GGA-PBE predicts that SnSiGe2 [Pmm2] (at 2 GPa) has a longest Ge–X distance (X = first-shell neighbor) of 2.615 angstrom and a ΔV/V of -3.334 %.